DFT results

- Cd6SSe2Te3 in No. 6: MACE-MPA-0 (machine-learned potential) (remark: without LO-TO splitting) maximum zone-center phonon frequency (no LO-TO splitting) 237 cm-1